DFT results

At the DFT (r2SCAN) level, yttrium ruthenium lead silicide (YRuPbSi) [P2<sub>1</sub>/m] shows a volume of 21 Å³ per atom.